Q: What does DFT-r2SCAN give for Al2CO (space group Pna21) (remark: signs depend on the cell's orientation)?
A: The Pockels coefficient (r13) is -0.46 pm/V and the Pockels coefficient (r51) is -0.42 pm/V.